Within DFT (r2SCAN), Pb3RuO7 (Cmmm) is found to have a mean Bader basin volume V_Bader of Pb of 17.3 Å³, a mean Bader basin volume V_Bader of Ru of 10.1 Å³ and a mean Bader basin volume V_Bader of O of 13.0 Å³. cubic perovskite SrMnO3 was studied in r2SCAN+U, where its average electron effective mass equals 0.39 mₑ. ScGa2AlS6 (C2/c) was studied in DFT (r2SCAN), where its Sc 3d orbital occupancy per atom equals 1.5, its Ga 4s orbital occupancy per atom equals 0.9, its gallium 4s band centre (filled states only, valence band top at zero) equals -8.04 eV, its Ga 4p orbital occupancy per atom equals 1.6, its Al 3p orbital occupancy per atom equals 1.7 and its S 3p orbital occupancy per atom equals 4.7. Within DFT (r2SCAN), LiMo2O5(AsO4) (Pmmn) is found to have an effective electron mass in the b direction of 1.1 mₑ, an a-axis electron effective mass of 1.9 mₑ and an electron effective mass along c of 29 mₑ. Within DFT (r2SCAN), K2Sn(AsO4)2 (P-3) is found to have a nearest-neighbour bond length d(As–O) of 1.66 angstrom, a nearest-neighbour bond length d(Sn–O) of 2.05 angstrom and a nearest-neighbour bond length d(K–O) of 2.62 angstrom. Cs4InSbBr12 (P4/mmm) was studied in r2SCAN+rVV10, where its E_form equals -1.39 eV atom⁻¹. Within DFT (r2SCAN), Zr3AuAl3 (Cmcm) is found to have a nearest-neighbour bond length d(Au–Al) of 2.49 angstrom, a closest Al–Al contact distance of 2.52 angstrom and a nearest-neighbour bond length d(Zr–Al) of 2.84 angstrom. Within DFT (r2SCAN), BaIr2Ga2 (I4/mmm) is found to have an optical absorption per unit volume of a small spherical particle in water between 400 and 700 nm of 17 μm²/μm³ and an optical absorption per unit volume of a small spherical particle in water between 700 and 1350 nm of 5.5 μm²/μm³. Within r2SCAN+U, KNaNpBr6 (P-31c) is found to have a modulus of the sodium nuclear quadrupole coupling e²Qq/h of 0.261 MHz, a maximum sodium nuclear quadrupole resonance (NQR) frequency of 0.130 MHz, a Vzz(Br) of 11.6 ×10²¹ V/m², an asymmetry parameter of the electric field gradient at Br of 0.45, a modulus of the bromine nuclear quadrupole coupling e²Qq/h of 86.9 MHz and a maximum bromine nuclear quadrupole resonance (NQR) frequency of 44.9 MHz. EuYbSi4N7 (P6_3mc) was studied in DFT (r2SCAN), where its absorptive part ε2 of the interband dielectric function averaged from 800 to 2500 nm equals 0.11. Within DFT (r2SCAN), Nb4Co5Bi5 (I-4) is found to have a single-crystal elastic constant C16 of 5.8 GPa. K3AcNp2S6 (C2/m) was studied in r2SCAN+rVV10, where its saturation magnetization equals 0.28 T. Within r2SCAN shifted to the HSE06 gap, AgSnF6 (P-1) is found to have a photon energy hν at the 1 per micron onset of direct absorption of 2.97 eV, a theoretical excess of the optical onset over the energy gap of 0.09 eV, a photon energy hν at the 10 per micron onset of direct absorption of 3.00 eV, a coefficient of direct absorption for 589 nm light of 0.00 per μm and a theoretical maximum power conversion efficiency of a 0.5 μm thick solar cell from direct absorption of 3.4 %. Sr3Mg7Ag2 (R-3m) was studied in DFT (r2SCAN), where its color coordinate L* equals 87, its color coordinate a* equals 4, its CIELAB yellow-blue coordinate b* equals 5 and its CIE 1976 a,b chroma equals 7. Ti2NbRh5 (Pbam) was studied in DFT (r2SCAN), where its optical absorption per unit volume of a small spherical particle in water between 400 and 700 nm equals 7.7 μm²/μm³ and its optical absorption per unit volume of a small spherical particle in water between 700 and 1350 nm equals 3.4 μm²/μm³. Within DFT (r2SCAN), Ag2Sc2GeO6 (C2/m) is found to have an effective mass of electrons at an angle of 6° to the normal of the ab plane of 0.41 mₑ and an electron mass transverse to that direction of 0.90 mₑ.